Simulation summary

InP, antimony at the indium position (Sb_In), q = +2 | r2SCAN | Bader charge of P (mean over 4 atoms 2.5 Å from the defect's centre) -0.72 e | Bader charge of In (mean over 11 atoms 4.2 Å from the defect's centre) 0.82 e